Task: estimate the DFT-r2SCAN result for an O atom (bonded to 1 In, 2 Ga and 1 Zn; 3.01 Å from the defect) at an O vacancy with one H 2.7 Å away (charge -1; as H on metal; the missing O was bonded to 1 In and 3 Zn; the metals nearest to the vacant site are In at 1.4 Å, Zn at 2.2 Å, Zn at 2.4 Å, Zn at 3.0 Å and In at 3.2 Å) in a-InGaZnO₄ (remark: not checked against measurements; a learned potential made the glass; metals trap two of the electrons, and in HSE06 such forms are almost never as stable as charge +1; includes a lasting rearrangement of the glass; without the cell's charged background, about 0.2 eV higher per unit of positive charge; with the core hole its sign may differ).
Answer: initial-state O 1s core-level binding energy shift relative to the O average in the defect-free film 0.32 eV and initial-state chemical shift of the O 1s XPS binding energy from the same atom's defect-free value -0.15 eV

Task: estimate the PBEsol on HSE06 geometries result for V_As-Zn_Ga in GaAs (charge +1, spin 1/2, about Cs symmetry, nucleus: Zn with 3 As at 2.39 Å, part of the defect, 4.26 Å from the atom with the most spin) (remark: this charge is never the stable one).
Answer: CQ(⁶⁷Zn) 51.9 MHz and spin density integrated over the atom's Voronoi cell 0.050 electrons

Q: What does DFT-r2SCAN give for an O atom (bonded to 3 In and 1 Ga; 3.51 Å from the defect) at interstitial H (charge +1; as a hydroxyl; nearest metals Zn at 2.4 Å, Ga at 2.5 Å, Zn at 2.5 Å, In at 2.9 Å and In at 3.1 Å) in amorphous In-Ga-Zn oxide (In:Ga:Zn = 3:2:1) (remark: not checked against measurements; a learned potential made the glass; without the cell's charged background, about 0.2 eV higher per unit of positive charge; with the core hole its sign may differ)?
A: The initial-state O 1s core-level binding energy shift relative to the O average in the defect-free film is 0.88 eV and the initial-state chemical shift of the O 1s XPS binding energy from the same atom's defect-free value is 0.19 eV.

Q: What does binary-encounter-Bethe (BEB) theory on G0W0 levels//ωB97X-D3(BJ) give for gaseous AlMe2(nPr) (name: dimethyl(propyl)aluminium) (remark: not checked against measurements)?
A: The total EI cross section (70 eV) is 19.1 Å², the total EI cross section (100 eV) is 18.2 Å², the total EI cross section (200 eV) is 14.0 Å², the total EI cross section (500 eV) is 8.02 Å² and the total EI cross section (1000 eV) is 4.81 Å².

Q: What does DFT-r2SCAN give for interstitial W in Al7BN8 (Cm) (an ordered alloy) (remark: this charge state isn't settled)?
A: The distance between W and its nearest neighbor B in the -2 charge state is 1.89 angstrom.

Q: What does DFT-PBEsol give for In at the Σ19 (116)[1-10] symmetric tilt grain boundary in bcc Mo (one solute atom per 0.61 nm²) (remark: the same calculation in r2SCAN missed its lab check)?
A: The segregation energy at the most stable site, relative to a substitutional site in bulk Mo (negative = favorable segregation) is -1.32 eV.

Task: estimate the RPBE on r²SCAN+rVV10 geometries result for one V atom on free-standing pristine monolayer 1T-SnS2 (remark: the same calculation in r2SCAN+rVV10 missed its lab check; may not be converged; a lower state that displaces an atom of the sheet isn't counted).
Answer: adsorption energy at the most stable site, relative to the isolated atom (positive = bound) 4.33 eV

Task: estimate the CCSD(T)//ωB97X-D3(BJ) result for the gas-phase dissociative electron attachment e⁻ + SbCl3(PMe3) → SbCl2(PMe3)⁻ + Cl (remark: not checked against measurements).
Answer: thermochemical threshold Eth(0 K) 1.18 eV